Calculated properties

Q: What does r2SCAN meta-GGA give for Ca6Zn2O (P21/c)?
A: The C44 is 25.1 GPa, the C55 is 17.9 GPa, the C66 is 12.2 GPa, the C15 is -0.6 GPa, the C25 is -5.6 GPa and the C35 is 1.4 GPa.

Task: estimate the r2SCAN+rVV10 result for C12H10Li2O6 (C2/c).
Answer: C11 139 GPa, C12 8.5 GPa, C13 15.8 GPa, C22 33.9 GPa, C23 18.7 GPa and C33 30.3 GPa

Task: estimate the r2SCAN+rVV10 result for Sr2AlGeP (P21/m).
Answer: C46 -0.9 GPa

Q: What does r2SCAN meta-GGA give for monoclinic lanthanum fluoride molybdate (P21/c)?
A: The C11 is 101 GPa, the C12 is 58.5 GPa, the C13 is 53.5 GPa, the C22 is 108 GPa, the C23 is 43.3 GPa and the C33 is 119 GPa.

Task: estimate the r2SCAN+rVV10 result for monoclinic BaLaAlSe4 (P21/m) (remark: elastically unstable).
Answer: C11 76.4 GPa, C12 21.3 GPa, C13 28.2 GPa, C22 69.5 GPa, C23 17.3 GPa and C33 85.9 GPa

Task: estimate the r2SCAN meta-GGA result for tetragonal La4Ga2O (I4/mmm).
Answer: C11 123 GPa, C12 37.8 GPa, C13 38.4 GPa, C33 74.5 GPa, C44 16.0 GPa and C66 35.2 GPa

Task: estimate the r2SCAN+U result for rhombohedral MgMnO2 (R-3m).
Answer: C11 293 GPa, C12 94.4 GPa, C13 91.1 GPa, C33 325 GPa, C44 83.6 GPa and C14 -14.7 GPa

Q: What does r2SCAN meta-GGA give for trigonal LiAcBe2H8 (P-3)?
A: The C15 is -0.8 GPa.

Task: estimate the r2SCAN+rVV10 result for triclinic C20H20Br4I2N4 (P-1).
Answer: C44 7.8 GPa, C55 8.6 GPa, C66 7.8 GPa, C14 -1.9 GPa, C15 2.9 GPa and C16 -3.0 GPa

Q: What does r2SCAN meta-GGA give for Sc3ZnAl3Ge2 (P-62m)?
A: The C11 is 172 GPa, the C12 is 63.3 GPa, the C13 is 56.3 GPa, the C33 is 172 GPa and the C44 is 71.3 GPa.

Q: What does r2SCAN meta-GGA give for monoclinic CuAuZn4 (C2/m)?
A: The C11 is 187 GPa, the C12 is 102 GPa, the C13 is 81.5 GPa, the C22 is 177 GPa, the C23 is 87.7 GPa and the C33 is 194 GPa.

Task: estimate the r2SCAN meta-GGA result for cubic ScPtCuAl (F-43m).
Answer: C11 180 GPa, C12 127 GPa and C44 55.2 GPa

Task: estimate the r2SCAN+rVV10 result for CsY5S8 (C2/m).
Answer: C44 21.9 GPa, C55 22.9 GPa, C66 22.9 GPa, C15 3.7 GPa, C25 6.1 GPa and C35 17.2 GPa

Q: What does r2SCAN meta-GGA give for monoclinic La2NiAg (P21/m)?
A: The C46 is 4.5 GPa.

Q: What does r2SCAN+rVV10 give for monoclinic tritin octafluoride (P21/c)?
A: The C46 is -5.4 GPa.

Task: estimate the r2SCAN+rVV10 result for monoclinic C10H10Cl2 (P21).
Answer: C46 0.3 GPa

Q: What does r2SCAN meta-GGA give for monoclinic Na4Ga2S5 (P21/c)?
A: The C46 is 1.7 GPa.

Task: estimate the r2SCAN meta-GGA result for tetragonal PrAg2Ge2 (I4/mmm).
Answer: C11 149 GPa, C12 52.3 GPa, C13 65.9 GPa, C33 142 GPa, C44 58.3 GPa and C66 41.9 GPa

Task: estimate the r2SCAN meta-GGA result for tetragonal Ti2AlSb3 (P-4m2).
Answer: C11 186 GPa, C12 68.3 GPa, C13 46.3 GPa, C33 193 GPa, C44 66.2 GPa and C66 103 GPa

Task: estimate the r2SCAN meta-GGA result for cubic SrSnF6 (Fm-3m).
Answer: C11 138 GPa, C12 8.8 GPa and C44 5.8 GPa

Q: What does r2SCAN+U give for monoclinic K2Co(SeO4)2·6H2O (P21/c)?
A: The C44 is 9.7 GPa, the C55 is 15.4 GPa, the C66 is 8.2 GPa, the C15 is -4.2 GPa, the C25 is 0.5 GPa and the C35 is -1.5 GPa.

Task: estimate the r2SCAN meta-GGA result for hexagonal NaCe3GeS7 (P63).
Answer: C11 105 GPa, C12 35.5 GPa, C13 48.5 GPa, C33 94.7 GPa and C44 40.4 GPa

Q: What does r2SCAN+rVV10 give for monoclinic C6H10EuN3O11P2 (C2/c)?
A: The C11 is 87.3 GPa, the C12 is 16.7 GPa, the C13 is 12.2 GPa, the C22 is 49.0 GPa, the C23 is 13.4 GPa and the C33 is 73.8 GPa.

Task: estimate the r2SCAN+rVV10 result for C4H16Cl2CuN4O8 (P-1).
Answer: C11 30.0 GPa, C12 13.2 GPa, C13 12.8 GPa, C22 29.8 GPa, C23 12.7 GPa and C33 25.4 GPa

Q: What does r2SCAN meta-GGA give for monoclinic TiMn2P12 (C2/c)?
A: The C44 is 98.8 GPa, the C55 is 129 GPa, the C66 is 111 GPa, the C15 is 9.9 GPa, the C25 is 10.4 GPa and the C35 is -11.8 GPa.

Q: What does r2SCAN meta-GGA give for monoclinic Ba4Sr2Au (C2/m)?
A: The C46 is -0.2 GPa.

Q: What does r2SCAN meta-GGA give for orthorhombic Sc6MgAl5 (Cmmm)?
A: The C44 is 92.4 GPa, the C55 is 93.5 GPa and the C66 is 16.6 GPa.

Task: estimate the r2SCAN+rVV10 result for monoclinic YAlSe3 (Pm).
Answer: C11 49.6 GPa, C12 12.6 GPa, C13 15.9 GPa, C22 108 GPa, C23 16.3 GPa and C33 61.1 GPa

Q: What does r2SCAN+U+rVV10 give for Cs8Ni3O8 (C2/m)?
A: The C11 is 32.8 GPa, the C12 is 15.4 GPa, the C13 is 15.8 GPa, the C22 is 52.0 GPa, the C23 is 18.5 GPa and the C33 is 38.9 GPa.

Task: estimate the r2SCAN meta-GGA result for hexagonal ScMn6Ge6 (P6/mmm).
Answer: C11 279 GPa, C12 66.5 GPa, C13 62.5 GPa, C33 315 GPa and C44 87.1 GPa

Task: estimate the r2SCAN+U result for ZnCrF5 (C2/c) (remark: elastically unstable).
Answer: C44 1.2 GPa, C55 59.3 GPa, C66 11.8 GPa, C15 42.2 GPa, C25 -6.8 GPa and C35 -10.4 GPa

Q: What does r2SCAN+rVV10 give for monoclinic lead sulfocyanate (C2/c)?
A: The C44 is 17.7 GPa, the C55 is 13.2 GPa, the C66 is 26.2 GPa, the C15 is -8.7 GPa, the C25 is -7.8 GPa and the C35 is -7.2 GPa.